Calculated properties

r2SCAN molecular dynamics gives the recoil ejection of O from the surface of restructured clean monoclinic HfO2(001) slab (O atom 2.13 Å below the topmost atom, with 4 O-Hf bonds to the surface, 13.89 eV recoil along the outward surface normal, 1.06 nm² cell, 0 K, single trajectory) a gain in potential energy (at 4.23 fs) of 1.29 eV, a gain in potential energy (at 8.79 fs) of 3.44 eV, a gain in potential energy (at 12.97 fs) of 4.74 eV, a gain in potential energy (at 18.6 fs) of 6.44 eV, a gain in potential energy (at 25.14 fs) of 7.69 eV and a gain in potential energy (at 31.26 fs) of 8.51 eV.
HSE06 at r2SCAN's lattice gives a nitrogen–oxygen defect pair (N_{P}–O_{P}) in zincblende indium(III) phosphide (charge +1, Cs symmetry, local vibrational mode: the highest of 6, mainly a stretch of In-N) (remark: the structure may be metastable in r2SCAN) a harmonic wavenumber (64-site cell, one k-point) of 499 cm-1.
r2SCAN predicts that a Zn atom (bonded to 4 O; 3.44 Å from the defect) at an O vacancy with one H 3.1 Å away (charge -1; as H on metal; the missing O was bonded to 3 Ga; the metals nearest to the vacant site are Ga at 1.6 Å, Ga at 2.3 Å, Ga at 2.6 Å, Ga at 3.0 Å and Zn at 3.2 Å) in amorphous phase of In-Ga-Zn-O with 1:4:1 cation stoichiometry (remark: such values missed their lab check; a learned potential made the glass; it may ionize in a larger cell; metals trap two of the electrons, and in HSE06 such forms are almost never as stable as charge +1; includes a lasting rearrangement of the glass) has a quadrupole coupling C_Q of ⁶⁷Zn of 54.7 MHz and a field-gradient asymmetry η of 0.35.
HSE06 on r2SCAN geometries gives a Zn atom (bonded to 4 O; 2.67 Å from the defect) at an O vacancy (charge +2; the missing O was bonded to 1 In and 3 Zn; nearest metals Zn at 2.4 Å, In at 2.4 Å, Zn at 2.5 Å, Zn at 2.7 Å and Zn at 2.9 Å) in amorphous In-Zn mixed oxide with a molar In-to-Zn ratio of 1:3 (remark: such values missed their lab check; a learned potential made the glass) a quadrupole coupling C_Q of ⁶⁷Zn of 24.6 MHz.
optB88-vdW//rev-vdW-DF2 predicts that the reaction CoCp(CO)2(g) + 9/2 chd(g) → Co(s) + 9/2 C6H6(g) + 5/2 C2H4(g) + 2 CO(g) + 2 H2(g) (chd: 1,3-cyclohexadiene) (remark: this method missed its lab check, putting depositions too far uphill) has an electronic reaction energy of 0.47 eV, a reaction free energy with each gas at 1 bar (200 °C) of -3.69 eV, a reaction free energy with each gas at 1 bar (300 °C) of -4.43 eV and a reaction free energy with each gas at 1 bar (400 °C) of -5.16 eV.
LAK with a full core hole on r2SCAN geometries gives an O atom (neighbours Ga at 1.90 Å (which has 5 O), In at 2.13 Å (5 O), In at 2.14 Å (6 O), In at 2.38 Å (7 O)) in amorphous In-Ga mixed oxide with a molar In-to-Ga ratio of 1:1 (defect-free, melt-quenched sample 8, broadened by 1 eV, energy scale aligned to the experimental peak of ZnO) (remark: not checked against measurements; a learned potential made the glass) a peak cross-section of the O K-edge absorption (1st of 2 peaks) of 1.11 Mb and a peak cross-section of the O K-edge absorption (2nd of 2 peaks) of 0.83 Mb.
rev-vdW-DF2 predicts that an ordered monolayer of the carboxylic acid C8H8O2 (R-COOH → RCOO* + ½ H2, R = benzyl) on unmodified iridium (111) (coverage 3.93 molecules nm⁻², 2 per surface cell) (remark: not checked against measurements) has a work function of the uncoated surface of 5.79 eV.
r2SCAN gives an additional molybdenum atom in the amorphous As2Se3 matrix (q = +1, mean over supercells) (remark: a learned potential made the glass; a saddle is unconfirmed; an electronic state is unsure) a Bader charge of Mo (at the transition state of migration) of 1.12 e, a net spin moment (at the transition state of migration) of 2 μB, a distance from Mo to its nearest atom (at the transition state of migration) of 2.45 Å and a strain energy of the glass (at the transition state of migration) of 4.20 eV.
r2SCAN+rVV10//rev-vdW-DF2 gives Ru(CH2CHCHCH2)(CO)3* on CO-precovered Ru(0001), 7.5 CO nm⁻² (periodic surface cell of 1.59 square nanometres) (remark: the same calculation in rev-vdW-DF2 missed its lab check on clean surfaces) an adsorption energy (negative if bound) of -3.74 eV.
HSE06 gives Zr on S's site in free-standing monolayer 2H-WS2 (remark: not checked against measurements) a formation energy when neutral (from hcp Zr and α-S) of 2.71 eV.
HISS gives Se on O's site in monoclinic ZrO2 in P21/c (on the O site with 4 Zr neighbours at a mean 2.21 Å, net spin 0 μB at charge +4 and 1 μB at charge +3, in a metastable form at charge +3) (remark: it has rearranged away from the named sites; one charge is never the lowest (negative U); the carrier changes its orbital on the way; such barriers missed their lab check, and real ones can be far lower) a Marcus capture barrier (electron capture at charge +4) of 0.03 eV.
r2SCAN gives an O atom (bonded to 1 Ga and 3 Zn; 3.06 Å from the defect) at an O vacancy holding two H (charge 0; as two H on metals; the missing O was bonded to 2 In, 1 Ga and 1 Zn; nearest metals In at 2.0 Å, In at 2.2 Å, Ga at 2.3 Å, Zn at 2.8 Å and Ga at 3.3 Å) in amorphous phase of In-Ga-Zn-O with 3:1:2 cation stoichiometry (remark: not checked against measurements; a learned potential made the glass; includes a lasting rearrangement of the glass; with the core hole its sign may differ) an initial-state O 1s binding-energy shift (relative to its element's mean in the defect-free film) of 0.21 eV and an initial-state O 1s binding-energy shift (relative to the same atom without the defect) of 0.34 eV.
r2SCAN gives a carbon–carbon defect pair (C_{As}–C_{As}) in zincblende boron arsenide (defect charge 0, Cs point symmetry) (remark: the structure may be metastable in r2SCAN; further local modes may be missing) a bond length C-B (the shortest at the defect, 64-site cell, one k-point) of 1.599 Å, a mean distance from C to 3 B neighbours (for the defect's C with the longer distance to its nearest B, 64-site cell, one k-point) of 1.624 Å and a net spin moment of 0 μB.
rev-vdW-DF2 gives the band of the Si-O stretch of O bonded to C and Si (mixed with the C-C stretch of CH3 bonded to C; one mode per cell) at the reacting site after the step O-H* + SiMe3(OEt) → O-SiMe2(OEt)* + CH4 on amorphous SiO2 with 4.1 OH per nm² (1.5 nm² cell) (remark: one small patch, and a learned potential made the glass; the product may have lower forms) a mean length of the stretching bonds of 1.680 Å.
optB88-vdW//rev-vdW-DF2 gives the reaction SiH3Cl* → SiH3* + Cl* on Si-terminated NiSi2(111) precovered with 5.2 CH2CHCH2 per nm² (periodic surface cell of 1.15 square nanometres) (remark: the same calculation in rev-vdW-DF2 missed its lab check on clean surfaces' barriers; the surface itself rearranges; the layer has a lower arrangement that the search missed; the layer rearranges into a higher form than its reference, and a lower one may exist; the search may have missed a lower arrangement of the layer; only an estimate, as no saddle converged) an activation barrier from the adsorbed reactant of 2.31 eV and a reverse activation barrier from the separately adsorbed products of 2.61 eV.
HSE06 gives a titanium–hydrogen defect pair (Ti_{Ga}–H_{i}) in beta-gallium(III) oxide (charge +1, spin 1/2, on the Ga site with 6 O at a mean 2.00 Å, about C1 symmetry, nucleus: Ga with 4 O at 1.83 to 1.88 Å, 3.46 Å from the atom with the most spin) a quadrupole coupling eQVzz/h of ⁶⁹Ga of 17.6 MHz, a field-gradient asymmetry η of 0.54, a net spin on the atom (in its Voronoi cell) of 0.001 electrons, a net s spin on the atom (in its PAW sphere) of 0.001 electrons and a net p spin on the atom (in its PAW sphere) of 0.001 electrons.
r2SCAN predicts that a carbon–magnesium defect pair (C_{B}–Mg_{B}) in boron nitride (BN) in F-43m, #216 (ground-state configuration in each charge state) (remark: one charge would lose its carrier to a band; not checked against measurements) has a transition level above valence band (+1/0) of -0.19 eV, a pressure coefficient of the transition level's height above the valence band (+1/0) of 0 meV/GPa and a pressure coefficient of the transition level's depth below the conduction band (+1/0) of 3 meV/GPa.
r2SCAN+rVV10 gives the reaction Ge-Ge + HCl → Ge-Cl + H-Ge of one molecule with one Ge-Ge bond in amorphous GeSe (at one 2.6 Å bond picked for a low transition state, with the attacked Ge bonded to 3 Se and 1 Ge, and the leaving Ge to 2 Se and 1 Ge at angles of 92° and 93° to the bond, before the molecule comes) (remark: a learned potential made the glass) a Bader charge of the attacked Ge of 0.67 e and a Bader charge of the leaving Ge of 0.60 e.
PBEsol (partly with r2SCAN force constants) + T-matrix gives V_Si in 3C-silicon carbide (q = +2) (remark: not checked against measurements; the defect's scattering is probably a little low; a charged defect's resonance can depend on the cell's size; the change in the bonds probably reaches beyond the atoms calculated; rough, as its electronic state depends on the k-points; a lower structure may have been missed; this charge state may not be the stable one; sensitive to a small gap between the defect's levels) a lowest resonant phonon-scattering frequency (sharp or broad, from the scattering phase shifts) of 10 THz.
r2SCAN gives R3m InGaZnO4 with Si substituted for 4% of the Zn atoms (4.9×10²⁰ cm⁻³) (host crystal with unmixed Ga and Zn layers at its undoped r2SCAN lattice constants, regularly spaced neutral dopants on sites with mirror symmetry only, without spin-orbit effects) (remark: not checked against measurements) a shift of the valence band edge on doping (aligned at the host's cores) of -0.014 eV, a spectral weight kept by the valence band edge of 82 %, a share of the valence band edge on Si of 0.0 %, a shift of the conduction band edge on doping (aligned at the host's cores) of -0.046 eV, a spectral weight kept by the conduction band edge of 99 % and a share of the conduction band edge on Si of 0.2 %.
r2SCAN with a full core hole gives an O atom (neighbours Ga at 1.88 Å (which has 5 O), Zn at 2.04 Å (4 O), In at 2.18 Å (4 O), In at 2.25 Å (6 O); 2.43 Å from the defect) at an O vacancy (charge +2; the missing O was bonded to 2 In and 1 Zn; nearest metals In at 1.7 Å, In at 2.4 Å, Zn at 2.8 Å, Ga at 3.1 Å and Zn at 3.5 Å) in amorphous phase of In-Ga-Zn-O with 2:1:2 cation stoichiometry (remark: such values missed their lab check; a learned potential made the glass) a shift of the onset of the O K-edge absorption (relative to the same atom without the defect) of -0.24 eV and a shift of the centroid of the O K-edge absorption (relative to the same atom without the defect) of -0.28 eV.
rev-vdW-DF2 predicts that the reaction Ti(C6H6)2(gas) + 3 SiH2Cl2(gas) ⟶ TiSi(solid) + 2 C6H6(gas) + 2 SiHCl3(gas) + 2 H2(gas) (remark: this method missed its lab check, putting depositions too far uphill) has an electronic reaction energy of -1.71 eV, a reaction free energy with each gas at 1 bar (200 °C) of -2.74 eV, a reaction free energy with each gas at 1 bar (300 °C) of -2.94 eV and a reaction free energy with each gas at 1 bar (400 °C) of -3.15 eV.
optB86b-vdW on r2SCAN geometries gives vacancy-mediated yttrium diffusion in niobium diboride (NbB2) in P6/mmm, #191 (substitutional on the Nb site, paired with V_Nb) (remark: not checked against measurements) a solute-vacancy binding energy (positive if they attract) of 0.03 eV.
HSE06 ΔSCF on r2SCAN geometries predicts that an iridium atom occupying a gallium lattice site in wurtzite gallium(III) nitride in P63mc, #186 (charge +2, atom: Ga with 4 N at 1.92 to 2.02 Å, 3.2 Å from the defect) (remark: such values missed their lab check, which had only other elements) has a core-level Ga 2p binding-energy shift (relative to the perfect crystal) of 0.88 eV.